First-principles data

PET-OMat-S (machine-learned potential) run on tetragonal HgZnS₂ (space group P4̄m2) finished: mean lattice thermal conductivity at 300 K = 2.866 W/(m K), lattice thermal conductivity across the c axis at 300 K = 3.462 W/(m K), lattice thermal conductivity along the c axis at 300 K = 1.675 W/(m K), mean lattice thermal conductivity at 300 K with a single isotope of each element = 2.919 W/(m K)
PET-OMAD-S (machine-learned potential) run on trigonal TiSi₂C₃ (space group P3m1), at 5 GPa finished: mean lattice thermal conductivity at 300 K = 125.7 W/(m K), lattice thermal conductivity across the c axis at 300 K = 157.1 W/(m K), lattice thermal conductivity along the c axis at 300 K = 62.82 W/(m K), mean lattice thermal conductivity at 300 K with a single isotope of each element = 142.3 W/(m K)
PET-OMAD-S+D3(BJ) (machine-learned potential) run on tetragonal Ga₂SbP (space group P4̄m2) finished: mean lattice thermal conductivity at 300 K = 22.81 W/(m K), lattice thermal conductivity across the c axis at 300 K = 24.60 W/(m K), lattice thermal conductivity along the c axis at 300 K = 19.24 W/(m K), mean lattice thermal conductivity at 300 K with a single isotope of each element = 23.41 W/(m K)
DFT-r2SCAN run on Zn2SSe (space group P3m1), at 2 GPa finished: mean lattice thermal conductivity at 300 K = 18.83 W/(m K), lattice thermal conductivity across the c axis at 300 K = 19.15 W/(m K), lattice thermal conductivity along the c axis at 300 K = 18.19 W/(m K), mean lattice thermal conductivity at 300 K with a single isotope of each element = 19.87 W/(m K)
DFT-r2SCAN run on cubic AlSb (space group F4̄3m), at 3 GPa finished: mean lattice thermal conductivity at 300 K = 57.66 W/(m K), mean lattice thermal conductivity at 300 K with a single isotope of each element = 59.25 W/(m K); vs experiment: AlSb (sphalerite, F-43m) at ambient pressure: thermal conductivity = 60 W/(m K) (300 K)
DFT-r2SCAN run on trigonal ZnMgO₂ (space group P3̄m1) finished: mean lattice thermal conductivity at 300 K = 7.399 W/(m K), lattice thermal conductivity across the c axis at 300 K = 8.858 W/(m K), lattice thermal conductivity along the c axis at 300 K = 4.482 W/(m K), mean lattice thermal conductivity at 300 K with a single isotope of each element = 7.567 W/(m K)
PET-MAD-S 1.6 (machine-learned potential) run on tetragonal ZrHfGe₂O₈ (space group I4̄m2), -0.8% biaxial strain parallel to (100) finished: mean lattice thermal conductivity at 300 K = 13.12 W/(m K), lattice thermal conductivity across the c axis at 300 K = 12.15 W/(m K), lattice thermal conductivity along the c axis at 300 K = 15.06 W/(m K), mean lattice thermal conductivity at 300 K with a single isotope of each element = 13.26 W/(m K)
DFT-PBEsol run on tetragonal LiNaCs₂Se₂ (space group P4̄m2) (remark: doubtful) finished: mean lattice thermal conductivity at 300 K = 0.678 W/(m K), lattice thermal conductivity across the c axis at 300 K = 0.743 W/(m K), lattice thermal conductivity along the c axis at 300 K = 0.546 W/(m K), mean lattice thermal conductivity at 300 K with a single isotope of each element = 0.679 W/(m K)